Task: estimate the GGA-PBEsol result for InGaAsSb (Pmm2) ((001)-plane biaxial strain: -0.75%).
Answer: unit-cell parameter a 4.258 Å, cell length b 4.292 Å, c-axis lattice parameter 6.162 Å, mass per unit volume 5.622 g/cm³, mean nearest-neighbor separation 2.576 Å and smallest first-neighbour distance of arsenic 2.521 Å

Q: What does r²SCAN give for Ga2AlN3 (Immm) (uniaxially strained by +0.5% along [001])?
A: The unit-cell parameter a is 2.947 Å, the cell length b is 4.153 Å, the c-axis lattice parameter is 8.885 Å, the mass per unit volume is 6.366 g/cm³, the mean nearest-neighbor separation is 2.064 Å and the smallest first-neighbour distance of nitrogen is 2.051 Å.

Experiment gives TiZn3 (Pm-3m) a = 3.94 Å (cubic).
Task: estimate the GGA-PBE result for Cu3Au-type TiZn3.
Answer: unit-cell parameter a 3.922 Å, mass per unit volume 6.719 g/cm³ and mean nearest-neighbor separation 2.773 Å

Task: estimate the GGA-PBE result for Fe6PtNi5 (P4/mmm) (uniaxially strained by -0.8% along [110]).
Answer: unit-cell parameter a 2.568 Å, c-axis lattice parameter 21.50 Å, mass per unit volume 9.648 g/cm³, mean nearest-neighbor separation 2.519 Å, smallest first-neighbour distance of nickel 2.514 Å and longest Ni bond length in the first coordination shell 2.568 Å

Experiment gives NbC (cubic, Fm-3m) a density of 7.82 g/cm³ (theoretical (fully dense)).
Q: What does GGA-PBE give for NbC (F-43m)?
A: The unit-cell parameter a is 4.829 Å, the mass per unit volume is 6.187 g/cm³, the mean nearest-neighbor separation is 2.091 Å, the smallest first-neighbour distance of carbon is 2.091 Å and the longest C bond length in the first coordination shell is 2.091 Å.

Task: estimate the GGA-PBEsol result for YBiIn2O6 (P-3m1) ((0001)-plane biaxial strain: +4.5%).
Answer: unit-cell parameter a 3.836 Å, c-axis lattice parameter 11.83 Å, mass per unit volume 6.868 g/cm³, mean nearest-neighbor separation 2.156 Å, smallest first-neighbour distance of indium 2.048 Å and longest In bond length in the first coordination shell 2.215 Å

Measurements on CdIn2Se4 (P-42m) find a = 5.81, c = 5.81 Å (α, 300 K) and a density of 5.54 g/cm³ (tetragonal pseudocubic).
Task: estimate the GGA-PBEsol result for CdIn2Se4 (P-42m).
Answer: unit-cell parameter a 5.782 Å, c-axis lattice parameter 5.922 Å, mass per unit volume 5.519 g/cm³, mean nearest-neighbor separation 2.613 Å, smallest first-neighbour distance of cadmium 2.640 Å and longest Cd bond length in the first coordination shell 2.640 Å

Q: What does GGA-PBEsol give for AlGa3N4 (P3m1) (uniaxially strained by -0.75% along [11-20])?
A: The unit-cell parameter a is 3.164 Å, the c-axis lattice parameter is 10.30 Å, the mass per unit volume is 5.461 g/cm³, the mean nearest-neighbor separation is 1.922 Å, the smallest first-neighbour distance of gallium is 1.933 Å and the longest Ga bond length in the first coordination shell is 1.959 Å.

Q: What does PBE+U give for Na2Co4Zn2O7 (P4_2nm)?
A: The unit-cell parameter a is 10.83 Å and the c-axis lattice parameter is 3.302 Å.

Experiment gives ZrZn2 (Fd-3m) a = 7.41 Å (cubic) and a density of 7.16 g/cm³ (cubic).
Task: estimate the GGA-PBEsol result for C15 ZrZn2 (Fd-3m).
Answer: unit-cell parameter a 7.285 Å, mass per unit volume 7.628 g/cm³ and mean nearest-neighbor separation 2.724 Å

As measured, PdSb (P63/mmc) has a = 4.078, c = 5.593 Å (NiAs type, 298 K) and a density of 9.41 g/cm³ (sudburyite, X-ray density).
Task: estimate the r²SCAN result for sudburyite (PdSb) (P63/mmc) (started as P63/mmc).
Answer: unit-cell parameter a 4.109 Å, c-axis lattice parameter 5.646 Å, mass per unit volume 9.182 g/cm³, mean nearest-neighbor separation 2.760 Å and closest interatomic contact involving palladium 2.760 Å

Q: What does PBE+D3(BJ) give for HfTaSe4 (P2/m) ((100)-plane biaxial strain: +1.2%)?
A: The unit-cell parameter a is 6.063 Å, the cell length b is 3.606 Å, the c-axis lattice parameter is 6.269 Å, the mass per unit volume is 8.182 g/cm³, the mean nearest-neighbor separation is 2.620 Å and the smallest first-neighbour distance of selenium is 2.609 Å.